Calculated properties

| Formula | Space group | Functional | Result |
|---|---|---|---|
| YThFe4B4 | P4/mmm, no. 123 | r²SCAN | mean atomic volume 12.5 A^3/atom |
| NaSrMgBiTe | P4/nmm, no. 129 | HSE06 with spin-orbit coupling | minimum direct gap minus fundamental gap from HSE06 with spin-orbit coupling 0.00 eV; HSE06 energy gap without minus with spin-orbit interaction 0.56 eV |